Compound; Symmetry; System; Method; Remark; Result
Pd₇Au₂; P3̄1m; neutral Au-on-Pd antisite defect (Au_Pd) (next to 2 Au and 10 Pd), Au-rich case, periodic cell with 27 atoms; HSE06 hybrid DFT; doubtful: it includes the strain energy of another functional's geometry; defect formation enthalpy ΔHf -0.33 eV
Ba₂Y₂TeSe₃H₂; Fmmm; -; PET-OMAD-S (machine-learned potential); -; "isotropic shear modulus μ (Hill approximation) 31.45 GPa; Young's modulus E in the Hill approximation 76.65 GPa; maximum zone-centre phonon frequency ω_max of the modelled cell 1532 cm-1; alloy formation enthalpy from the P4/mmm parent compounds BaYSe₂H and BaYTe₂H 10.38 meV/atom; polycrystalline Poisson's ratio ν (Hill average) 0.219; longitudinal wave velocity of the polycrystalline aggregate 4.152 km s⁻¹"
InAl₂NP₂(100) surface; Imm2; film thickness 3.8 Å; DFT (PBEsol); -; conduction band minimum below the vacuum level 3.50 eV
ordered MoSSe₀.₅Te₀.₅; Cm; 2D form, 1 ML; HSEsol; -; calculated VBM–CBM gap 1.90 eV
ZrCoSi₂; Immm; Hf-for-Zr substitution (Hf_Zr) (14-fold site), 1 in every 8 substituted; DFT (PBEsol); doubtful: it relaxed to a cell whose proportions differ from the given one's by over 8%; substitution energy E_sub 0.33 eV
W₂IrRh; I4/mmm; -; rMS-RPBEl; doubtful: it includes the strain energy of another functional's geometry; E_f -0.26 eV/atom
CaPtIn₅; P4/mmm; Zn-for-Pt substitution (Zn_Pt), 1 in every 4 substituted; SG4; -; DOS within ~0.4 eV of EF 0.396 states/eV per atom
NbRu₃Co₂Al₄(110) surface; P4mm; film thickness 6.4 Å; HISS; doubtful: it includes the strain energy of another functional's geometry; surface formation energy 2.49 J m-2
HfNi₃Ge₂; P6₃/mmc; neutral Ge-on-Ni antisite defect (Ge_Ni) (11-fold site), 36 atoms per supercell; DFT (PBEsol); -; DOS within ~0.4 eV of EF 0.508 states/eV per atom
HfPdGa₂(100) surface; Pnma; film thickness 9.8 Å; DFT (PBEsol); -; surface formation energy 1.98 J m-2
Sc₂SiTe(101̄0) surface; R3̄m; film thickness 6.8 Å; DFT-LDA; -; DOS within ~0.2 eV of EF 0.882 states/eV per atom
Au3Sn2Bi2; C2/m; (110) surface, 8.1 Å film; DFT (PBEsol); -; surface formation energy 0.52 J m-2